DFT results

| crystal | system | theory | remark | ¹⁷O C_Q [MHz] |
|---|---|---|---|---|
| a-InGaZnO4 obtained at a quenching rate of 3 K ps⁻¹ | O atom (bonded to 2 In, 1 Ga and 1 Zn; 3.65 Å from the defect) at interstitial H (charge +1; as a hydroxyl; nearest metals Zn at 2.5 Å, In at 2.6 Å, Ga at 2.9 Å, Zn at 2.9 Å and Zn at 3.1 Å) | HSE06 on r2SCAN geometries | such values missed their lab check; a learned potential made the glass; includes a lasting rearrangement of the glass | -2.81 |